Calculated properties

At the GGA-PBEsol level, GaTa$_{4}$TeSe$_{3}$S$_{4}$ in R3m, No. 160 shows an aggregate shear-wave velocity V$_{S}$ of 2.180 km/s and a Debye temperature Θ$_{D}$ from the average sound velocity of 260.5 K.